Calculated properties

Formula  Space group  System  Functional  Remark  Result
rutile RhO$_{2}$  -  rhodium-site antimony, 1 of 8 replaced  optB86b-vdW  doubtful: it includes the strain energy of another functional's geometry  substitutional energy -1.8 eV
FeGa$_{2}$S$_{4}$  P-3m1, #164  freestanding sheet, 2 monolayers  LDA (VWN)  -  magnetic moment 0.5 Bohr magnetons per atom
ordered Ge$_{0.5}$Si$_{0.5}$CrSe$_{3}$  -  silicon-site indium in a sheet, 1 of 4 replaced  LDA  doubtful  VBM depth below vacuum 5.7 eV
ordered W$_{0.5}$Mo$_{0.5}$O$_{3}$  Pmma, #51  -  PBEsol  -  formation enthalpy -2.1 eV/atom